First-principles data

Calculations on ordered Ba0.25Sr0.75O (space group #221) with TASK yield a computed minimum vertical band gap of 3.952 eV.

With r²SCAN, we obtain for CuSnPTe (space group #160) an average volume per atom of 25.7 Å³ per atom.

Calculations on ordered Sn0.4Si0.1Ge0.5 (space group #160) (at 2 GPa) with GFN1-xTB (tight binding) yield an average volume per atom of 26.7 Å³ per atom.

With PET-MAD-S 1.6 (machine-learned potential), we obtain for ordered K0.5Rb1.5PtH2 (space group #115) (uniaxial [100] strain of -0.8%) an average volume per atom of 25.3 Å³ per atom.

Calculations on SrCu2GeSi (space group I4mm) with r²SCAN yield a bulk resistivity at room temperature of 10.5 μΩ-cm.

Calculations on CoCu8 (space group #139) with PBEsol+DMFT yield a max. long-lived d moment (PM state) of 1.250 Bohr magnetons, a max. d-shell μ_inst of 1.677 Bohr magnetons and a quasiparticle mass enhancement of 3.142.

With revM06, we obtain for ordered PbS0.75Te0.25 (space group #65) a computed band-gap energy of 2.07 eV.

Calculations on ordered In0.2Al0.8As0.4Sb0.6 (space group #8) (uniaxial [010] strain of -2%) with r²SCAN yield an elastic strain energy of 3.168 meV atom⁻¹ and an applied uniaxial stress (σ > 0 for tension) of -1.859 GPa.